DFT results

We ran r2SCAN on Ba9N2Sn3(10-10) (space group P-3m1) (outermost layer half a plane of BaSn, subsurface 2 Ba) and found that its work function is 2.5 eV.

When the (110) surface of ZrWMo (space group Imma) (ending in WMo over Zr) is calculated with r2SCAN, the work function is 3.9 eV.

We ran r2SCAN on Al2CoZr6(0001) (space group P-62m) (outermost layer Zr3Co, subsurface Zr3Al2) and found that its work function is 3.3 eV.

We ran r2SCAN on the (011) surface of Sc8Ru2Ga (space group Imm2) (ending in half a plane of Sc over Ga) and found that its work function is 3.4 eV.

When Ba3LaO9Pt2(100) (space group C2/c) (outermost layer 2 O, subsurface O) is calculated with r2SCAN, the work function is 4.7 eV.

We ran r2SCAN on tetragonal Heusler FeRh2Sn(112) (outermost layer FeRh2Sn, subsurface FeRh2Sn) and found that its work function is 4.6 eV.

We ran r2SCAN on C4HfNb5(001) (space group C2/m) (outermost layer half a plane of Nb, subsurface Nb and C) and found that its work function is 3.2 eV.

When AlN8Ti7(100) (space group Fm-3m) (outermost layer AlTi3N4, subsurface Ti4N4) is calculated with r2SCAN, the work function is 2.8 eV.

We ran r2SCAN on RhSi3Th(001) (space group I4mm) (outermost layer Rh, subsurface 2 Si) and found that its work function is 4.4 eV.

We ran r2SCAN on Ca3Ir4Si4(211) (space group I-43m) (outermost layer Si, subsurface 2 Si) and found that its work function is 3.9 eV.

We ran r2SCAN on the (111) surface of ScRh3B (space group Pm-3m) (ending in half a plane of B over ScRh3) and found that its work function is 4.8 eV.

We ran r2SCAN on Gd2O7V2(331) (space group Fd-3m) (outermost layer GdVO4 (out of Gd3VO4), subsurface 2 O) and found that its work function is 3.4 eV.

When the (011) surface of Mg5ZrPd6 (space group Immm) (ending in Pd over Mg, Pd, Mg, Pd and Zr) is calculated with r2SCAN, the work function is 4.0 eV.

We ran r2SCAN on Br3La6Si7(010) (space group Pmmn) (outermost layer La, subsurface Br) and found that its work function is 2.4 eV.

We ran r2SCAN on Ge13Ru4Y3(100) (space group Pm-3n) (outermost layer 2 Ge, subsurface 2 Ge and YRu4) and found that its work function is 4.6 eV.

When Al4Y5(010) (space group C2/m) (outermost layer Al4Y5, subsurface Al4Y5) is calculated with r2SCAN, the work function is 3.4 eV.

We ran r2SCAN on AlNiPd4(110) (space group Cmmm) (outermost layer half a plane of Pd, subsurface Pd and Al) and found that its work function is 4.6 eV.

When Ag2GaPdY4(10-11) (space group R-3m) (outermost layer Y, subsurface Ag, Y and Ga) is calculated with r2SCAN, the work function is 3.0 eV.

When Nb2P5(101) (space group Pnma) (outermost layer P, subsurface half a plane of P and P) is calculated with r2SCAN, the work function is 5.2 eV.

We ran r2SCAN on the (110) surface of LaRu4P12 (space group Im-3) (ending in P over 2 P) and found that its work function is 4.6 eV.

We ran r2SCAN on Co2RhSi2Y(011) (space group Imma) (outermost layer half a plane of Co, subsurface Y) and found that its work function is 3.1 eV.

We ran r2SCAN on GaY(010) (space group Cmcm) (outermost layer Y, subsurface Ga) and found that its work function is 2.9 eV.

When Ge3Sc5(0001) (space group P63/mcm) (outermost layer half a plane of Sc, subsurface Sc3Ge3) is calculated with r2SCAN, the work function is 2.6 eV.

When Al2FeIr2NiZr2(001) (space group P-4m2) (outermost layer half a plane of NiIr, subsurface ZrAl) is calculated with r2SCAN, the work function is 4.2 eV.

We ran r2SCAN on the (001) surface of TiCoSi (space group Pnma) (ending in Co over Si) and found that its work function is 4.5 eV.

We ran r2SCAN on BiFeOTe2(010) (space group P1) (outermost layer O, subsurface 2 Bi) and found that its work function is 4.0 eV.

When the (20-1) surface of Cr2TiS4 (space group C2/m) (ending in S over Cr) is calculated with r2SCAN, the work function is 4.7 eV.

We ran r2SCAN+rVV10 on the (001) surface of LiLaBi2 (space group P4/nmm) (ending in La over Bi) and found that its work function is 2.5 eV.

When the (201) surface of Er2Pd2In (space group P4/mbm) (ending in Pd over Er) is calculated with r2SCAN, the work function is 3.6 eV.

When Ca2GePd6(100) (space group C2/m) (outermost layer CaPd2, subsurface Pd) is calculated with r2SCAN, the work function is 3.9 eV.

We ran r2SCAN on the (101) surface of TbRh2Si2 (space group I4/mmm) (ending in half a plane of Tb over Rh) and found that its work function is 3.5 eV.

We ran r2SCAN on the (100) surface of LaRh5Si2 (space group Immm) (ending in LaRh5Si2 over LaRh5Si2) and found that its work function is 4.2 eV.